{"formula": "gaseous n-C6H14", "case": "name: hexane", "xc": "binary-encounter-Bethe (BEB) theory on G0W0 levels//ωB97X-D3(BJ)", "remark": "this method missed its lab check", "peak electron-impact total ionization cross section (TICS) [Å²]": 17.9}
{"formula": "gaseous SnCl3(NEtMe)", "case": "name: trichloro(ethylmethylamido)tin", "xc": "binary-encounter-Bethe (BEB) theory on Hartree-Fock orbitals with an ωB97M-V threshold", "remark": "this method missed its lab check", "peak electron-impact total ionization cross section (TICS) [Å²]": 21.8}
{"formula": "gaseous Ti(NEtMe)2", "case": "name: bis(ethylmethylamido)titanium", "xc": "binary-encounter-Bethe (BEB) theory on G0W0 levels//ωB97X-D3(BJ)", "remark": "not checked against measurements", "peak electron-impact total ionization cross section (TICS) [Å²]": 28.9, "electron energy E_max at peak ionization cross section [eV]": 72}
{"formula": "gaseous Ag(CNMe)", "case": "name: (methyl isocyanide)silver", "xc": "binary-encounter-Bethe (BEB) theory on G0W0 levels//ωB97X-D3(BJ)", "remark": "not checked against measurements", "peak electron-impact total ionization cross section (TICS) [Å²]": 13.5, "electron energy E_max at peak ionization cross section [eV]": 74}
{"formula": "gaseous TaOF2", "case": "name: difluorooxotantalum", "xc": "binary-encounter-Bethe (BEB) theory on G0W0 levels//ωB97X-D3(BJ)", "remark": "not checked against measurements", "peak electron-impact total ionization cross section (TICS) [Å²]": 8.18, "electron energy E_max at peak ionization cross section [eV]": 98}
{"formula": "gaseous Mo(C4H6)(CO)2", "case": "name: (butadiene)dicarbonylmolybdenum", "xc": "binary-encounter-Bethe (BEB) theory on G0W0 levels//ωB97X-D3(BJ)", "remark": "not checked against measurements", "peak electron-impact total ionization cross section (TICS) [Å²]": 23.7, "electron energy E_max at peak ionization cross section [eV]": 74}
{"formula": "gaseous AlMe3(NCMe)", "case": "name: (acetonitrile)trimethylaluminium", "xc": "binary-encounter-Bethe (BEB) theory on Hartree-Fock orbitals with an ωB97M-V threshold", "remark": "this method missed its lab check", "peak electron-impact total ionization cross section (TICS) [Å²]": 19.1}
{"formula": "gaseous PtCl2(CO)2", "case": "name: dicarbonyldichloroplatinum", "xc": "binary-encounter-Bethe (BEB) theory on G0W0 levels//ωB97X-D3(BJ)", "remark": "not checked against measurements", "peak electron-impact total ionization cross section (TICS) [Å²]": 18.6, "electron energy E_max at peak ionization cross section [eV]": 78}
{"formula": "gaseous TaBr2", "case": "name: tantalum dibromide", "xc": "binary-encounter-Bethe (BEB) theory on G0W0 levels//ωB97X-D3(BJ)", "remark": "not checked against measurements; a ground state's spin is unsure", "peak electron-impact total ionization cross section (TICS) [Å²]": 14.4, "electron energy E_max at peak ionization cross section [eV]": 59}
{"formula": "gaseous ZnMe(NCO)", "case": "name: (isocyanato)(methyl)zinc", "xc": "binary-encounter-Bethe (BEB) theory on G0W0 levels//ωB97X-D3(BJ)", "remark": "this method missed its lab check", "peak electron-impact total ionization cross section (TICS) [Å²]": 10.6}
{"formula": "gaseous HO2", "case": "name: hydroperoxyl radical", "xc": "binary-encounter-Bethe (BEB) theory on G0W0 levels//ωB97X-D3(BJ)", "remark": "this method missed its lab check", "peak electron-impact total ionization cross section (TICS) [Å²]": 3.58}
{"formula": "gaseous SiH3(NCO)", "case": "name: (isocyanato)silane", "xc": "binary-encounter-Bethe (BEB) theory on Hartree-Fock orbitals with an ωB97M-V threshold", "remark": "this method missed its lab check", "peak electron-impact total ionization cross section (TICS) [Å²]": 8.05}
{"formula": "gaseous SiEt2Cl2", "case": "name: dichlorodiethylsilane", "xc": "binary-encounter-Bethe (BEB) theory on G0W0 levels//ωB97X-D3(BJ)", "remark": "this method missed its lab check", "peak electron-impact total ionization cross section (TICS) [Å²]": 21.8}
{"formula": "gaseous SiH3(nPr)", "case": "name: propylsilane", "xc": "binary-encounter-Bethe (BEB) theory on G0W0 levels//ωB97X-D3(BJ)", "remark": "this method missed its lab check", "peak electron-impact total ionization cross section (TICS) [Å²]": 13.4}
{"formula": "gaseous YEtCl2", "case": "name: dichloro(ethyl)yttrium", "xc": "binary-encounter-Bethe (BEB) theory on G0W0 levels//ωB97X-D3(BJ)", "remark": "not checked against measurements", "peak electron-impact total ionization cross section (TICS) [Å²]": 17.7, "electron energy E_max at peak ionization cross section [eV]": 68}